Formula  Case  Theory  Remark  Result
gaseous PbMe4  name: tetramethyllead  binary-encounter-Bethe (BEB) theory on G0W0 levels//ωB97X-D3(BJ)  this method missed its lab check; too low, as an outer core shell is left out  peak total electron-impact ionization cross section 17.9 Å²
MgO  B_Mg–Ga_Mg center, charge 0, atom: B with 2 O at 1.38 Å and 1 Ga at 1.91 Å, part of the defect  PBEsol ΔSCF on r²SCAN geometries  such values missed their lab check, which had only other elements  core-level B 1s binding-energy shift (relative to B on Mg's site at charge +1) -2.54 eV
zircon (O4SiZr)  V_O–H_i center, charge -2, spin 1/2, about C1 symmetry, nucleus: H with 2 Zr at 1.87 to 2.02 Å, 1 Si at 2.01 Å and 1 O at 2.12 Å, part of the defect, 1.87 Å from the atom with the most spin  r²SCAN on HSE06 geometries  -  isotropic ¹H hyperfine coupling a -11.2 MHz; axial ¹H hyperfine coupling b (A∥ = a + 2b) -6.03 MHz; net spin on the atom (in its Voronoi cell) 0.111 electrons
a-InZnO (In:Zn = 1:2)  O atom (bonded to 1 In and 3 Zn; 4.00 Å from the defect) at an O vacancy holding one H (charge -1; as H on metal; the missing O was bonded to 2 In and 2 Zn; nearest metals Zn at 1.9 Å, In at 1.9 Å, Zn at 2.4 Å, In at 2.6 Å and Zn at 3.0 Å)  r²SCAN  such values missed their lab check; a learned potential made the glass; it may ionize in a larger cell; metals trap two of the electrons, and in HSE06 such forms are almost never as stable as charge +1  quadrupole coupling C_Q of ¹⁷O -1.80 MHz; field-gradient asymmetry η 0.26